Calculated properties

compound  space group  functional  mean Bader atomic volume of lanthanum [Å³]  mean Bader atomic volume of tin [Å³]  mean Bader atomic volume of antimony [Å³]  mean Bader atomic volume of tellurium [Å³]
La4SnSbTe2  P2/m, No. 10  r²SCAN+rVV10  24.9  44.7  44.4  44.3